Relaxed structures from a DFT study of interstitial O near the interface of amorphous La2O3 on amorphous SiO2

They can include metastable forms and reference structures, such as a clean host or a free molecule. Learned potentials proposed many of the starting structures, and made any amorphous part.

A periodic cell (La36O125Si35), relaxed in HSE06:
196
Lattice="11 0 0 0 11 0 0 0 26.0342" pbc="T T T"
Si 1.379 3.858 0.064
La 4.955 10.405 0.09
O 5.675 8.075 0.259
O 0.994 8.163 0.327
La 1.37 0.84 0.48
O 7.442 10.771 0.599
O 10.005 0.386 0.821
La 8.756 2.981 0.765
O 2.742 3.307 0.828
O 0.138 3.242 0.898
La 10.37 6.429 0.912
O 3.072 10.465 1.112
La 2.86 7.032 1.388
O 6.101 3.258 1.52
O 8.841 4.908 2.214
O 5.428 10.548 2.447
O 9.527 8.197 2.522
La 7.282 8.945 2.538
O 0.983 6.124 2.584
O 8.622 1.994 2.833
La 6.498 5.285 2.798
O 1.311 0.828 2.946
O 4.145 5.701 2.901
La 6.377 1.563 3.343
La 2.721 3.862 3.299
La 10.095 10.983 3.283
O 2.897 8.296 3.378
La 3.204 10.579 3.471
O 3.981 2.159 4.132
O 6.445 7.432 4.058
La 9.634 3.827 4.221
La 0.162 7.504 4.225
O 8.008 10.143 4.403
O 6.853 3.933 4.473
O 0.973 3.644 4.796
O 0.323 9.739 4.896
O 10.152 1.577 5.026
La 4.059 7.083 4.964
O 3.536 4.874 5.53
O 6.378 1.354 5.643
O 10.023 5.744 5.613
La 1.323 1.481 5.675
O 1.808 7.303 6.02
La 5.175 3.263 6.101
La 7.447 8.472 6.136
O 2.972 10.694 6.11
La 8.463 0.938 6.419
La 1.442 5.091 6.728
O 5.3 8.148 6.875
La 1.327 9.356 7.053
O 1.711 2.756 7.596
O 8.884 2.986 7.602
O 6.533 4.68 7.611
O 7.398 10.268 7.634
O 10.688 0.2 7.827
La 8.914 5.565 7.788
O 8.975 7.906 7.828
La 4.882 10.466 7.782
O 5.075 1.851 8.27
O 5.366 4.701 8.466
O 10.92 5.085 8.59
O 2.904 9.169 8.662
O 2.738 5.49 8.864
La 10.754 2.518 9.015
La 4.507 7.079 9.138
La 7.09 2.887 9.222
La 9.311 9.817 9.218
La 3.336 3.067 9.289
O 5.238 9.302 9.862
O 8.939 1.38 10.07
O 8.286 4.716 10.059
La 1.113 5.947 10.45
O 1.176 3.611 10.633
O 0.127 8.818 10.573
O 2.55 1.171 10.664
La 2.636 9.799 10.871
O 5.956 6.707 11.2
O 3.08 7.297 11.163
O 8.454 9.855 11.444
O 4.102 3.775 11.529
O 6.488 2.4 11.55
La 6.305 8.945 11.779
La 7.899 5.411 12.096
La 8.537 1.204 12.238
La 1.999 2.541 12.427
Si 5.343 3.159 12.393
O 4.643 10.496 12.498
O 10.606 6.295 12.623
La 10.235 8.797 12.686
La 4.21 6.124 12.792
O 0.023 1.506 13.04
O 1.858 5.029 13.132
O 1.507 9.777 13.112
O 8.802 3.436 13.221
O 5.939 4.442 13.163
O 4.568 2.066 13.368
O 8.132 7.615 13.373
Si 4.652 0.472 13.751
Si 0.519 5.641 13.796
O 5.639 7.691 13.962
O 9.485 10.748 14.005
Si 10.58 0.835 14.457
O 3.273 0.268 14.584
O 6.04 0.305 14.613
Si 7.102 7.748 14.626
Si 2.002 10.245 14.56
Si 9.411 3.546 14.701
O 10.689 4.56 14.688
O 0.939 6.856 14.861
O 0.81 0.121 15.269
O 9.899 2.096 15.276
O 3.48 6.36 15.412
O 2.468 8.918 15.384
O 7.346 9.16 15.404
O 8.236 4.114 15.686
O 7.424 6.611 15.744
Si 2.19 7.377 15.734
Si 6.68 10.528 15.897
O 5.628 4.795 16.185
Si 7.226 5.156 16.387
Si 4.212 5.438 16.592
O 7.784 0.441 16.653
O 5.465 10.238 16.921
O 3.108 4.316 16.967
O 2.051 7.334 17.35
O 0.966 2.899 17.741
O 4.455 6.442 17.835
Si 8.278 1.159 18.007
O 7.586 5.158 17.981
O 9.885 1.347 18.099
O 7.559 2.593 18.198
Si 2.383 3.531 18.179
Si 3.301 7.443 18.394
O 3.885 8.923 18.523
Si 5.176 9.874 18.459
O 3.407 2.36 18.601
Si 10.747 2.553 18.754
O 9.757 3.831 18.915
Si 8.136 3.94 18.896
O 6.495 9.143 19.096
O 4.832 0.227 19.276
O 7.86 0.318 19.307
O 1.989 4.513 19.414
Si 3.764 1.314 19.775
O 2.843 6.937 19.829
Si 7.606 9.909 20.005
O 0.354 2.164 20.213
O 9.049 9.198 20.23
O 2.429 0.55 20.264
O 7.631 4.052 20.426
Si 2.522 5.533 20.544
O 4.398 2.193 20.98
Si 1.1 1.007 21.079
O 3.872 4.851 21.105
O 0.337 8.201 21.203
O 0.054 10.792 21.156
Si 10.263 9.402 21.309
O 6.871 10.175 21.41
O 1.502 5.934 21.745
Si 4.404 3.541 21.864
Si 7.462 3.8 22.005
Si 1.352 7.488 22.249
O 2.874 8.098 22.231
O 5.886 3.843 22.385
O 1.632 1.534 22.516
O 8.021 2.346 22.493
O 9.558 9.407 22.749
O 8.165 4.977 22.835
Si 6.328 10.089 22.892
O 4.776 9.684 23.061
O 3.497 3.322 23.186
Si 3.89 8.373 23.437
O 6.401 0.534 23.615
O 7.186 9.017 23.737
Si 2.462 2.17 23.763
O 4.919 7.191 23.799
O 0.848 7.777 23.752
Si 7.579 1.638 23.896
Si 8.769 8.694 23.935
O 9.007 7.119 23.99
Si 8.324 5.673 24.283
O 8.818 0.847 24.594
O 1.367 2.957 24.681
O 3.383 1.319 24.776
O 3.07 8.681 24.812
O 0.99 10.331 24.774
O 7.014 2.701 24.936
Si 1.369 8.817 24.95
O 6.882 5.966 24.995
O 9.221 4.909 25.336
Si 5.522 6.814 25.284
O 9.209 9.293 25.362
La 4.875 3.475 25.696
O 1.389 5.432 25.942
Si 8.867 10.806 25.891
O 4.541 5.746 25.98

A periodic cell (La36O125Si35), relaxed in HSE06:
196
Lattice="11 0 0 0 11 0 0 0 26.0342" pbc="T T T"
O 4.581 5.72 0.001
Si 1.355 3.861 0.062
La 4.91 10.385 0.141
O 0.987 8.145 0.349
O 5.675 8.066 0.288
La 1.341 0.855 0.477
O 7.414 10.762 0.617
O 9.981 0.381 0.828
La 8.712 2.974 0.756
O 2.706 3.306 0.841
O 0.101 3.249 0.877
La 10.338 6.42 0.908
O 3.022 10.486 1.152
La 2.832 6.965 1.416
O 6.105 3.205 1.524
O 8.776 4.916 2.197
O 9.506 8.192 2.524
La 7.256 8.918 2.542
O 5.385 10.517 2.477
O 0.922 6.105 2.603
O 8.594 1.987 2.813
La 6.448 5.234 2.789
O 1.295 0.924 2.94
O 4.093 5.616 2.939
La 10.077 0.006 3.279
La 2.648 3.756 3.34
La 6.357 1.483 3.376
O 2.898 8.262 3.379
La 3.088 10.577 3.519
O 6.407 7.383 4.031
O 4.104 2.207 4.069
La 9.562 3.826 4.221
La 0.116 7.512 4.211
O 7.974 10.15 4.403
O 6.941 3.904 4.513
O 0.44 9.767 4.791
O 0.905 3.601 4.873
O 10.034 1.567 5.027
La 4.032 7.036 4.962
O 3.473 4.8 5.583
O 9.974 5.743 5.622
O 6.237 1.261 5.758
La 1.125 1.476 5.877
O 1.786 7.291 6.003
La 5.231 3.335 6.059
La 7.317 8.461 6.148
O 2.891 10.85 6.16
La 8.404 0.923 6.456
La 1.353 5.107 6.721
O 5.106 8.492 6.698
La 1.325 9.335 7.027
O 6.198 6.124 7.386
O 8.742 3.034 7.569
O 10.621 0.064 7.673
La 8.754 5.617 7.729
O 7.334 10.28 7.689
La 4.849 10.637 7.651
O 1.445 2.819 7.758
O 8.946 7.944 7.757
O 6.307 4.786 7.937
O 4.984 2.109 8.259
O 10.858 5.259 8.602
O 2.864 9.206 8.67
O 2.829 5.53 8.836
La 4.535 7.216 9.017
La 7.054 2.864 9.24
La 10.553 2.884 9.208
La 9.304 9.782 9.159
La 3.162 3.116 9.331
O 5.181 9.384 9.868
O 8.867 1.396 10.041
O 8.463 4.54 10.086
La 1.109 6.187 10.398
O 0.035 8.573 10.523
O 2.573 1.263 10.742
O 1.142 3.766 10.716
La 2.83 9.892 10.87
O 6.046 6.707 11.093
O 3.138 7.385 11.16
O 8.482 9.861 11.432
O 6.489 2.393 11.548
O 4.137 3.815 11.506
La 6.354 8.93 11.728
La 7.957 5.402 12.066
La 8.522 1.185 12.23
Si 5.361 3.187 12.382
La 1.989 2.633 12.492
O 4.758 10.555 12.485
O 10.688 6.302 12.618
La 4.239 6.145 12.733
La 10.26 8.783 12.66
O 0.022 1.523 13.002
O 5.989 4.472 13.123
O 1.552 9.787 13.051
O 8.816 3.436 13.206
O 1.952 5.061 13.214
O 4.583 2.118 13.379
O 8.181 7.598 13.362
Si 4.7 0.52 13.746
Si 0.577 5.656 13.812
O 5.68 7.695 13.893
O 9.503 10.752 13.982
Si 10.595 0.844 14.423
O 3.305 0.275 14.536
Si 2.032 10.254 14.506
O 6.07 0.374 14.637
Si 7.128 7.754 14.595
Si 9.435 3.551 14.683
O 10.73 4.546 14.654
O 0.95 6.867 14.893
O 0.843 0.136 15.211
O 9.918 2.098 15.256
O 2.489 8.935 15.346
O 3.518 6.393 15.409
O 7.347 9.181 15.351
O 8.269 4.143 15.664
O 7.426 6.633 15.735
Si 2.221 7.399 15.731
Si 6.698 10.541 15.893
O 5.649 4.805 16.174
Si 7.246 5.172 16.373
Si 4.233 5.452 16.583
O 7.809 0.413 16.682
O 3.123 4.33 16.949
O 5.471 10.232 16.899
O 2.084 7.37 17.347
O 0.985 2.903 17.728
O 4.473 6.439 17.841
Si 8.3 1.159 18.023
O 7.609 5.165 17.967
O 9.907 1.347 18.101
O 7.583 2.6 18.179
Si 2.397 3.548 18.165
Si 3.327 7.451 18.4
Si 5.198 9.887 18.445
O 3.918 8.927 18.536
O 3.422 2.382 18.597
Si 10.769 2.559 18.746
O 9.778 3.838 18.901
Si 8.158 3.946 18.883
O 6.531 9.171 19.067
O 4.848 0.246 19.25
O 7.882 0.351 19.345
O 1.993 4.536 19.391
Si 3.776 1.325 19.763
O 2.856 6.948 19.833
Si 7.617 9.925 20.012
O 0.376 2.175 20.207
O 9.059 9.213 20.242
O 2.442 0.556 20.25
O 7.655 4.052 20.413
Si 2.519 5.542 20.538
O 4.405 2.194 20.976
Si 1.116 1.014 21.072
O 3.857 4.846 21.106
O 0.341 8.212 21.224
O 0.066 10.803 21.157
Si 10.271 9.416 21.323
O 6.847 10.15 21.405
O 1.492 5.937 21.736
Si 4.408 3.542 21.861
Si 7.471 3.805 21.993
Si 1.349 7.484 22.265
O 2.874 8.083 22.255
O 5.893 3.858 22.358
O 1.647 1.538 22.51
O 8.022 2.352 22.493
O 8.166 4.989 22.822
O 9.561 9.428 22.761
Si 6.318 10.079 22.895
O 4.77 9.667 23.082
O 3.518 3.314 23.194
Si 3.883 8.361 23.466
O 6.391 0.532 23.595
O 7.185 9.009 23.733
Si 2.465 2.175 23.764
O 4.898 7.171 23.84
O 0.849 7.762 23.771
Si 7.559 1.641 23.89
Si 8.768 8.698 23.936
O 9.022 7.124 23.983
Si 8.33 5.679 24.273
O 8.787 0.851 24.612
O 1.366 2.972 24.67
O 3.367 1.32 24.791
O 3.064 8.681 24.84
O 0.975 10.316 24.79
O 6.981 2.707 24.918
O 6.899 5.987 24.997
Si 1.361 8.804 24.974
O 9.222 4.902 25.319
Si 5.53 6.803 25.315
O 9.188 9.293 25.371
La 4.848 3.438 25.725
O 1.376 5.436 25.947
Si 8.837 10.802 25.904

A periodic cell (La36O125Si35, charge -1, net moment 1 μB), relaxed in HSE06:
196
Lattice="11 0 0 0 11 0 0 0 26.0342" pbc="T T T"
O 1.323 5.487 0.031
Si 1.336 3.909 0.105
La 4.907 10.446 0.123
O 5.643 8.11 0.264
O 0.972 8.225 0.331
La 1.323 0.887 0.465
O 7.396 10.789 0.611
O 9.966 0.41 0.812
La 8.705 3.055 0.786
O 0.088 3.238 0.878
O 2.696 3.348 0.863
La 10.307 6.552 1.005
O 3.017 10.521 1.098
O 6.097 3.334 1.545
La 2.802 7.07 1.461
O 8.797 4.976 2.244
O 5.382 10.65 2.453
O 9.42 8.278 2.571
La 7.177 9.029 2.618
O 0.845 6.33 2.714
O 8.582 2.052 2.822
La 6.465 5.363 2.831
O 1.26 0.948 2.888
O 4.089 5.684 2.93
La 10.071 0.047 3.256
O 3.116 8.381 3.322
La 6.333 1.617 3.406
La 2.703 3.82 3.373
La 3.123 10.664 3.497
O 4.035 2.192 4.093
O 6.402 7.462 4.127
La 9.559 3.841 4.262
La 10.864 7.559 4.413
O 7.941 10.224 4.429
O 6.894 4.065 4.538
O 0.419 9.85 4.791
O 0.936 3.652 4.876
O 10.086 1.605 5.013
La 3.985 7.114 4.982
O 3.535 4.861 5.595
O 6.404 1.494 5.7
O 9.843 5.714 5.681
La 1.206 1.478 5.795
O 1.74 7.311 6.004
O 2.99 10.722 6.009
La 5.297 3.435 6.201
La 7.38 8.443 6.237
La 8.459 0.852 6.431
La 1.42 5.09 6.759
O 5.155 8.089 6.934
O 9.756 8.615 6.894
La 1.236 9.391 7.008
O 8.73 2.975 7.589
O 1.563 2.77 7.678
O 7.274 10.273 7.668
La 4.754 10.461 7.73
O 10.676 0.353 7.757
La 8.757 5.467 7.851
O 6.205 4.784 8.074
O 4.979 1.91 8.278
O 8.211 7.662 8.372
O 10.9 5.157 8.598
O 2.712 9.779 8.662
O 2.899 5.361 8.831
La 4.854 6.723 9.028
La 10.598 2.59 9.073
La 9.296 9.709 9.133
La 7.009 2.786 9.23
La 3.18 2.91 9.354
O 5.08 9.081 9.84
O 8.883 1.25 10.034
O 8.476 4.416 10.135
La 1.155 5.962 10.418
O 0.049 8.522 10.483
O 1.149 3.577 10.682
O 2.637 1.146 10.863
La 2.832 9.722 10.865
O 6.075 6.512 11.139
O 3.138 7.189 11.147
O 8.472 9.763 11.4
O 4.151 3.74 11.513
O 6.497 2.314 11.558
La 6.363 8.791 11.649
La 7.99 5.279 12.084
La 8.526 1.091 12.203
Si 5.367 3.101 12.394
O 4.837 10.453 12.449
La 1.986 2.509 12.51
O 10.663 6.197 12.624
La 10.257 8.69 12.604
La 4.24 6.036 12.756
O -0.001 1.421 13.006
O 1.515 9.66 13.054
O 8.807 3.317 13.244
O 5.987 4.366 13.172
O 1.929 4.967 13.199
O 4.585 2.016 13.372
O 8.178 7.544 13.351
Si 4.716 0.415 13.706
Si 0.561 5.559 13.813
O 5.677 7.645 13.879
O 9.491 10.648 13.992
Si 10.582 0.742 14.424
O 3.305 0.156 14.47
Si 2.019 10.155 14.486
O 6.058 0.29 14.643
Si 7.124 7.698 14.577
Si 9.435 3.448 14.708
O 10.723 4.453 14.672
O 0.947 6.768 14.895
O 0.849 0.05 15.205
O 9.932 2 15.282
O 2.489 8.849 15.343
O 3.519 6.318 15.412
O 7.336 9.103 15.388
O 8.277 4.057 15.696
O 7.426 6.554 15.7
Si 2.214 7.317 15.722
Si 6.705 10.483 15.896
O 5.651 4.741 16.199
Si 7.253 5.109 16.368
Si 4.241 5.402 16.597
O 7.819 0.391 16.65
O 5.503 10.207 16.943
O 3.128 4.29 16.978
O 2.077 7.303 17.34
O 0.983 2.868 17.734
O 4.477 6.412 17.84
Si 8.293 1.137 17.996
O 7.612 5.141 17.965
O 9.899 1.32 18.11
O 7.581 2.578 18.185
Si 2.385 3.521 18.189
Si 3.321 7.419 18.386
O 3.898 8.901 18.517
Si 5.184 9.858 18.475
O 3.405 2.36 18.641
Si 10.761 2.533 18.748
O 9.778 3.817 18.893
Si 8.158 3.926 18.886
O 6.488 9.131 19.147
O 4.818 0.213 19.282
O 7.848 0.315 19.296
O 1.958 4.522 19.398
Si 3.768 1.307 19.806
O 2.844 6.932 19.821
Si 7.6 9.925 20.03
O 0.364 2.164 20.212
O 2.435 0.55 20.312
O 9.045 9.22 20.253
O 7.673 4.051 20.422
Si 2.501 5.534 20.535
O 4.419 2.184 21.003
Si 1.1 1.026 21.11
O 3.848 4.835 21.073
O 0.314 8.213 21.221
O 0.055 10.81 21.187
Si 10.254 9.425 21.34
O 6.877 10.242 21.426
O 1.485 5.944 21.737
Si 4.408 3.553 21.86
Si 7.47 3.82 22.005
O 2.851 8.109 22.222
O 5.889 3.896 22.343
Si 1.334 7.495 22.259
O 1.613 1.6 22.532
O 7.995 2.36 22.504
O 9.537 9.446 22.77
O 8.168 4.985 22.853
Si 6.29 10.14 22.894
O 4.742 9.713 23.006
O 3.51 3.36 23.186
Si 3.863 8.412 23.427
O 6.334 0.583 23.619
O 7.149 9.075 23.743
Si 2.447 2.244 23.78
O 4.889 7.234 23.8
O 0.839 7.779 23.762
Si 7.529 1.669 23.912
Si 8.727 8.733 23.943
O 8.948 7.159 23.953
Si 8.29 5.714 24.297
O 8.757 0.855 24.595
O 1.369 3.074 24.675
O 0.946 10.36 24.734
O 3.344 1.377 24.794
O 3.046 8.742 24.794
O 6.969 2.743 24.939
Si 1.345 8.856 24.946
O 6.832 5.995 24.982
Si 5.478 6.853 25.293
O 9.189 4.993 25.373
O 9.167 9.31 25.377
La 4.834 3.523 25.764
Si 8.816 10.826 25.904
O 4.487 5.793 25.985

A periodic cell (La36O125Si35, charge -2), relaxed in HSE06:
196
Lattice="11 0 0 0 11 0 0 0 26.0342" pbc="T T T"
O 1.336 5.535 0.001
Si 1.34 3.959 0.088
O 5.641 8.137 0.245
La 4.914 10.474 0.174
O 0.971 8.266 0.325
La 1.338 0.951 0.452
O 7.414 10.818 0.614
O 9.98 0.457 0.795
La 8.708 3.102 0.815
O 0.083 3.294 0.843
O 2.688 3.391 0.862
La 10.309 6.571 1.022
O 3.002 10.575 1.095
La 2.806 7.101 1.443
O 6.095 3.342 1.537
O 8.785 4.986 2.273
O 9.41 8.248 2.515
O 5.382 10.694 2.459
La 7.207 9.064 2.617
O 0.862 6.388 2.707
O 8.579 2.107 2.836
La 6.437 5.393 2.819
O 1.296 1.097 2.857
O 4.05 5.684 2.902
La 10.123 0.137 3.24
O 3.203 8.427 3.257
La 6.362 1.637 3.443
La 2.651 3.873 3.412
La 3.064 10.692 3.521
O 6.39 7.482 4.072
O 4.032 2.254 4.177
La 9.411 3.885 4.388
La 10.832 7.605 4.404
O 8.037 10.204 4.403
O 6.825 4.066 4.5
O 0.542 9.871 4.604
O 10.11 1.656 4.98
O 0.851 3.87 4.951
La 3.992 7.166 4.952
O 3.586 4.906 5.586
O 9.354 6.011 5.634
O 6.617 1.539 5.709
La 1.261 1.619 5.802
O 1.711 7.361 5.952
O 3.014 10.759 5.998
La 5.279 3.359 6.184
La 7.506 8.286 6.185
La 8.639 0.67 6.47
La 1.586 5.187 6.864
O 5.204 8.047 6.864
O 9.747 8.908 6.945
La 1.152 9.479 6.965
O 10.958 0.65 7.527
O 8.833 2.977 7.529
O 7.221 10.171 7.629
O 1.735 2.896 7.672
La 4.758 10.375 7.701
La 8.729 5.419 7.902
O 6.239 4.644 8.067
O 4.999 1.825 8.255
O 7.707 7.416 8.548
O 10.934 5.196 8.577
O 2.674 9.665 8.656
O 3.014 5.411 8.884
La 5.164 6.706 8.931
La 10.695 2.582 9.001
La 7.081 2.631 9.135
La 9.029 9.298 9.121
La 3.29 2.954 9.374
O 8.948 1.155 9.915
O 5.102 9.052 9.869
O 8.486 4.289 10.141
La 1.163 5.979 10.448
O 10.799 8.223 10.472
O 1.2 3.573 10.67
O 2.686 1.136 10.835
La 2.906 9.701 10.848
O 6.056 6.463 11.205
O 3.019 7.25 11.382
O 8.408 9.71 11.448
O 6.501 2.268 11.508
O 4.162 3.716 11.57
La 6.329 8.733 11.732
La 8.588 1.057 12.091
La 7.996 5.21 12.058
Si 5.407 3.056 12.396
La 2.006 2.469 12.484
O 4.822 10.415 12.472
La 10.215 8.614 12.615
O 10.656 6.123 12.655
La 4.222 5.984 12.771
O 10.995 1.415 13.004
O 1.46 9.679 13.001
O 8.802 3.265 13.248
O 6.042 4.303 13.184
O 1.912 4.873 13.284
O 4.626 1.978 13.383
O 8.169 7.492 13.387
Si 4.702 0.382 13.721
Si 0.542 5.495 13.854
O 5.667 7.598 13.948
O 9.462 10.638 13.953
O 3.261 0.153 14.444
Si 10.555 0.718 14.406
Si 1.979 10.14 14.437
Si 7.124 7.649 14.616
O 6.016 0.222 14.683
Si 9.404 3.4 14.72
O 10.668 4.433 14.734
O 0.92 6.729 14.918
O 0.811 0.007 15.193
O 9.918 1.96 15.296
O 2.466 8.827 15.276
O 3.501 6.307 15.419
O 7.35 9.058 15.425
O 8.226 3.983 15.709
O 7.443 6.512 15.739
Si 2.195 7.309 15.703
Si 6.706 10.438 15.916
O 5.624 4.728 16.215
Si 7.234 5.062 16.377
O 7.82 0.371 16.642
Si 4.222 5.407 16.606
O 3.108 4.302 17.007
O 5.527 10.164 16.991
O 2.066 7.34 17.324
O 0.979 2.857 17.744
O 4.46 6.429 17.841
Si 8.293 1.111 17.988
O 7.591 5.104 17.976
O 9.898 1.299 18.113
O 7.575 2.545 18.204
Si 2.376 3.514 18.206
Si 3.298 7.432 18.381
Si 5.184 9.842 18.519
O 3.404 2.351 18.638
O 3.88 8.909 18.553
Si 10.755 2.516 18.75
O 9.77 3.797 18.895
Si 8.15 3.899 18.895
O 6.465 9.1 19.218
O 4.827 0.213 19.303
O 7.847 0.273 19.275
O 1.946 4.495 19.432
Si 3.778 1.313 19.815
O 2.796 6.93 19.803
Si 7.602 9.911 20.055
O 0.356 2.152 20.215
O 2.447 0.56 20.329
O 9.047 9.204 20.267
O 7.672 4.043 20.428
Si 2.497 5.536 20.54
O 4.434 2.211 20.992
O 3.873 4.867 21.047
Si 1.104 1.026 21.118
O 0.308 8.201 21.226
O 0.073 10.798 21.183
Si 10.259 9.421 21.35
O 6.91 10.284 21.451
Si 4.417 3.583 21.847
O 1.5 5.946 21.757
Si 7.474 3.831 22.015
O 2.852 8.127 22.212
O 5.893 3.918 22.348
Si 1.341 7.503 22.268
O 1.607 1.617 22.534
O 7.992 2.37 22.508
O 8.181 4.999 22.848
O 9.541 9.474 22.775
Si 6.293 10.17 22.907
O 4.747 9.732 22.97
O 3.494 3.398 23.151
Si 3.864 8.443 23.418
O 6.32 0.612 23.632
Si 2.448 2.283 23.768
O 4.885 7.26 23.787
O 0.844 7.807 23.764
O 7.151 9.105 23.756
Si 7.527 1.688 23.923
O 8.947 7.186 23.924
Si 8.729 8.76 23.95
Si 8.294 5.743 24.289
O 8.756 0.859 24.578
O 1.376 3.121 24.656
O 0.949 10.398 24.717
O 3.352 1.426 24.78
O 3.048 8.781 24.78
O 6.978 2.771 24.942
Si 1.346 8.896 24.945
O 6.833 6.029 24.956
Si 5.479 6.879 25.279
O 9.186 5.031 25.372
O 9.178 9.332 25.381
La 4.831 3.537 25.783
Si 8.829 10.854 25.902
O 4.497 5.813 25.97

A periodic cell (La36O125Si35, charge -2), relaxed in HSE06:
196
Lattice="11 0 0 0 11 0 0 0 26.0342" pbc="T T T"
O 1.318 5.513 0.005
Si 1.332 3.936 0.091
O 5.627 8.097 0.242
La 4.921 10.431 0.166
O 0.98 8.24 0.334
La 1.34 0.92 0.455
O 7.406 10.802 0.621
O 9.981 0.429 0.785
La 8.697 3.083 0.789
O 0.079 3.271 0.855
O 2.686 3.373 0.857
La 10.305 6.564 1.002
O 3.014 10.552 1.095
O 6.128 3.317 1.544
La 2.814 7.049 1.458
O 8.79 4.988 2.247
O 5.382 10.628 2.459
O 9.42 8.261 2.55
O 0.842 6.331 2.707
La 7.183 8.998 2.668
O 8.622 2.083 2.81
O 1.299 1.032 2.857
La 6.48 5.314 2.919
O 4.095 5.649 2.901
La 10.112 0.075 3.231
O 3.195 8.383 3.28
La 6.398 1.548 3.427
La 2.7 3.792 3.396
La 3.088 10.674 3.517
O 4.08 2.19 4.089
O 6.452 7.416 4.165
La 9.579 3.836 4.279
O 7.982 10.351 4.305
La 10.837 7.549 4.396
O 6.915 3.962 4.582
O 0.486 9.831 4.675
O 0.938 3.687 4.925
O 10.107 1.599 5.015
La 4.008 7.12 4.968
O 3.573 4.851 5.591
O 9.717 5.764 5.646
O 6.395 1.369 5.731
La 1.205 1.498 5.891
O 1.735 7.303 5.947
O 2.948 10.779 5.995
La 5.251 3.301 6.195
La 8.49 0.775 6.402
La 7.473 8.373 6.398
La 1.482 5.122 6.807
O 5.118 8.15 6.859
La 1.145 9.354 6.962
O 9.757 8.735 7.079
O 8.73 2.908 7.568
O 1.614 2.83 7.719
La 4.693 10.414 7.717
O 10.746 0.474 7.754
La 8.702 5.356 7.837
O 7.347 10.26 7.813
O 6.117 4.513 8.114
O 4.94 1.795 8.289
O 7.419 7.169 8.328
O 10.892 5.19 8.594
O 2.627 9.754 8.638
O 2.922 5.39 8.846
La 5.147 6.691 8.899
La 10.629 2.642 9.103
La 9.401 9.838 9.146
La 7.009 2.617 9.2
La 3.245 2.971 9.372
O 5.034 9.068 9.84
O 8.994 1.204 10.073
O 8.477 4.302 10.118
La 1.195 5.999 10.409
O 0.038 8.536 10.503
O 1.184 3.615 10.694
La 2.816 9.701 10.841
O 2.645 1.166 10.857
O 6.075 6.497 11.18
O 3.032 7.253 11.337
O 8.473 9.762 11.423
O 6.501 2.286 11.561
O 4.165 3.739 11.555
La 6.354 8.79 11.619
La 7.988 5.246 12.036
La 8.545 1.077 12.23
Si 5.391 3.092 12.413
O 4.851 10.455 12.446
La 2.009 2.501 12.505
O 10.687 6.184 12.621
La 10.26 8.678 12.618
La 4.24 6.04 12.759
O -0.001 1.445 13.027
O 1.497 9.71 13.064
O 6.032 4.347 13.185
O 8.81 3.315 13.253
O 1.936 4.922 13.269
O 4.61 2.011 13.396
O 8.189 7.521 13.354
Si 4.736 0.407 13.706
Si 0.565 5.549 13.825
O 5.68 7.666 13.887
O 9.515 10.654 14.023
Si 10.597 0.76 14.444
O 3.334 0.147 14.487
Si 2.024 10.178 14.491
O 6.085 0.276 14.638
Si 7.131 7.693 14.568
Si 9.428 3.455 14.718
O 10.692 4.485 14.706
O 0.942 6.777 14.898
O 0.876 0.092 15.229
O 9.935 2.014 15.304
O 2.473 8.865 15.35
O 3.519 6.34 15.418
O 7.363 9.089 15.398
O 8.255 4.04 15.707
O 7.418 6.55 15.702
Si 2.207 7.331 15.718
Si 6.727 10.47 15.889
O 5.637 4.743 16.204
Si 7.24 5.106 16.363
Si 4.232 5.416 16.595
O 7.835 0.383 16.652
O 5.519 10.208 16.939
O 3.115 4.306 16.976
O 2.071 7.314 17.339
O 0.98 2.877 17.738
O 4.47 6.416 17.847
Si 8.296 1.138 17.993
O 7.601 5.143 17.963
O 9.902 1.319 18.121
O 7.583 2.578 18.178
Si 2.38 3.535 18.187
Si 3.315 7.431 18.381
O 3.899 8.911 18.506
Si 5.187 9.866 18.467
O 3.403 2.372 18.632
Si 10.759 2.54 18.75
O 9.775 3.823 18.888
Si 8.154 3.929 18.877
O 6.486 9.137 19.149
O 4.815 0.223 19.27
O 7.841 0.324 19.296
O 1.957 4.534 19.4
Si 3.769 1.32 19.797
O 2.835 6.951 19.818
Si 7.598 9.934 20.03
O 0.362 2.175 20.215
O 9.045 9.232 20.248
O 2.436 0.565 20.306
O 7.671 4.052 20.412
Si 2.504 5.55 20.533
O 4.423 2.202 20.987
Si 1.103 1.036 21.11
O 3.86 4.856 21.055
O 0.299 8.216 21.226
O 0.062 10.816 21.181
Si 10.25 9.437 21.341
O 6.875 10.248 21.425
O 1.49 5.955 21.737
Si 4.412 3.571 21.847
Si 7.475 3.826 21.997
O 2.838 8.134 22.212
O 5.894 3.905 22.33
Si 1.329 7.507 22.264
O 1.615 1.613 22.529
O 8 2.366 22.493
O 8.179 4.992 22.834
O 9.523 9.473 22.764
Si 6.278 10.166 22.892
O 4.731 9.736 22.98
O 3.502 3.385 23.161
Si 3.858 8.435 23.415
O 6.317 0.615 23.598
Si 2.45 2.271 23.772
O 4.888 7.256 23.767
O 0.835 7.789 23.766
O 7.137 9.112 23.752
Si 7.525 1.682 23.904
O 8.921 7.181 23.912
Si 8.714 8.756 23.939
Si 8.282 5.732 24.277
O 8.742 0.848 24.579
O 1.369 3.103 24.658
O 0.951 10.372 24.723
O 3.349 1.41 24.784
O 3.047 8.753 24.785
O 6.975 2.766 24.922
O 6.816 5.996 24.944
Si 1.348 8.87 24.951
Si 5.462 6.85 25.262
O 9.184 5.027 25.359
O 9.167 9.317 25.373
La 4.841 3.519 25.799
O 4.458 5.787 25.925
Si 8.818 10.837 25.903
